Q: What does PBEsol give for Si replacing Al (next to 3 P and 1 Sb) in rhombohedral ordered AlP0.2As0.2Sb0.6 in R3m, #160 (1 out of 20) (remark: doubtful: the moment doesn't fit the electron count, so bands are partly filled on this k-mesh)?
A: The total spin moment per cell is 0.556 μB and the maximum local spin moment is 0.102 μB.

Q: What does SOGGA give for the neutral Mo self-interstitial in tetragonal Fr2MoOCl5 in I4mm, #107 (supercell size: 36 atoms)?
A: The total spin moment per cell is 5.999 μB and the maximum local spin moment is 2.472 μB.